| crystal | space group | system | lab value | theory | theoretical E_g [eV] |
|---|---|---|---|---|---|
| tetragonal O₂PbZn | P4mm, #99 | -3% uniaxial strain along [100] | - | rev-vdW-DF2 | 1.59 |
| monoclinic Ni₂PdPtSi₄ | Pm, #6 | -0.8% biaxial strain in the (001) plane | - | LDA | 0.00 |
| tetragonal O₂Ti | P4₂/nmc, #137 | on the lattice of HfO2 | unstrained O2Ti (phase not stated): band gap = 3.05 eV (above 800 K) | GW (G0W0 from LDA) | 2.91 |
| MgCdZnSe3 | P3m1 | on the lattice of MgCdZnS3 | - | r²SCAN | 2.03 |